Computed values

PbBi2O6 (P-31m) / HSE06 / computed lowest direct bandgap 2.009 eV / reciprocal of the direction-averaged inverse hole effective mass 0.592 mₑ
C22H12N2O2S (P-1), external pressure of 0.5 GPa / r²SCAN+D3(BJ) (remark: doubtful: the cell isn't fully relaxed) / computed lowest direct bandgap 1.021 eV